First-principles data

the SrSn(111)/SrAl₄O₇(110) interface was studied in r²SCAN+rVV10 (remark: this method failed a lab check: work of separation), where its W_sep equals 1.46 J m-2.
P4/mmm TiAlN2(001) [rock salt (100)] on P21/c Ag2SiS3(001) was studied in r²SCAN+rVV10 (remark: this method failed a lab check: work of separation), where its W_sep equals 0.94 J m-2.
Within r²SCAN+rVV10, a film of Ir(001) on HfSiO₄(101) (zircon structure) (remark: this method failed a lab check: a work of adhesion's change between two substrates) is found to have a W_sep of 1.87 J m-2, a work of adhesion (lesser of the work of separation and twice the metal surface energy) of 1.87 J m-2 and a contact angle θ of 118 deg.
Within r²SCAN+rVV10, P-4m2 InGaAs2(100) [zincblende (110)] on P-4m2 InGaP2(100) [zincblende (110)] is found to have a W_sep of 1.76 J m-2, a d_min across the interface of 2.36 angstrom and an interface dipole energy of -0.10 eV.
the ZrN(100)/NaI(100) interface was studied in r²SCAN+rVV10 (remark: this method failed a lab check: work of separation), where its W_sep equals 0.38 J m-2.
I4/mcm Fe2B(101) on R3m KNO3(11-20) was studied in r²SCAN+rVV10 (remark: this method failed a lab check: work of separation), where its W_sep equals 2.04 J m-2.
Within r²SCAN+rVV10, Sb(0001) on Sc-ended ScB2(11−21) (aluminium diboride structure) is found to have a W_sep of 1.51 J m-2, a contact angle θ of 0 deg and an interlayer distance at the interface of 1.22 angstrom.
the ZrSiS(001)/NaInS₂(10-14) interface was studied in r²SCAN+rVV10 (remark: this method failed a lab check: work of separation), where its W_sep equals 0.32 J m-2.